Computed values

Task: estimate the DFT (r2SCAN) result for Ca2Pt2Ge in Fdd2.
Answer: states at the Fermi level per eV per atom of its element (Ca 3d) 0.23, states at the Fermi level per eV per atom of its element (Pt 5d) 0.15, states at the Fermi level per eV per atom of its element (Ge 4s) 0.042 and states at the Fermi level per eV per atom of its element (Ge 4p) 0.39

Q: What does DFT (r2SCAN) give for Zr2TiNi2Pd2As4 in Pm?
A: The nearest neighbours (Ni–As) is 2.32 Å, the nearest neighbours (Pd–As) is 2.44 Å, the nearest neighbours (Zr–As) is 2.61 Å and the nearest neighbours (Ti–As) is 2.63 Å.

Q: What does DFT (r2SCAN) give for Er2Mn3Si5 in P4/mnc (remark: 4f levels left out)?
A: The calculated band gap is 0.00 eV.

Task: estimate the DFT (r2SCAN) result for Ti2TaP in Cmcm.
Answer: volume 15.4 Å³ per atom

Task: estimate the DFT (r2SCAN) result for IrB (iridium monoboride) in Cmcm.
Answer: elastic constant (C44) 26.6 GPa, elastic constant (C55) 227 GPa and elastic constant (C66) 52.2 GPa

Q: What does r2SCAN+rVV10 give for ZrSnSe3S in Pmn2_1?
A: The permittivity at 633 nm (ε1) is 7.8 and the permittivity at 633 nm (ε2) is 7.2.

Q: What does r2SCAN+rVV10 give for Y2NBrCl2 in C2/m?
A: The nearest neighbours (Y–N) is 2.23 Å, the nearest neighbours (Y–Cl) is 2.73 Å and the nearest neighbours (Y–Br) is 2.89 Å.

Task: estimate the DFT (r2SCAN) result for Eu3VO5(OH)3 in P2_1/m.
Answer: mean Bader basin volume (Eu) 15.6 Å³, mean Bader basin volume (V) 6.9 Å³, mean Bader basin volume (O) 14.2 Å³ and mean Bader basin volume (H) 2.4 Å³